DFT results

1. Rb2KBi3O9 [P4/mmm]: r2SCAN meta-GGA spin polarization of the current (negative for minority spin) 0.00 %, ω_p,min over all directions 2.45 eV, largest principal value of the plasma frequency tensor 2.48 eV, ρλ figure of merit 33.9 10⁻¹⁶ Ω m², resistivity times electron mean free path along the axis where the product is smallest 33.3 10⁻¹⁶ Ω m², ρ × λ (worst-case axis) 35.2 10⁻¹⁶ Ω m²
2. Nb2WRe [#225]: r2SCAN meta-GGA spin polarization of the current (negative for minority spin) 0.00 %, ω_p,min over all directions 7.22 eV, largest principal value of the plasma frequency tensor 7.22 eV, ρλ figure of merit 8.4 10⁻¹⁶ Ω m², resistivity times electron mean free path along the axis where the product is smallest 8.4 10⁻¹⁶ Ω m², ρ × λ (worst-case axis) 8.4 10⁻¹⁶ Ω m²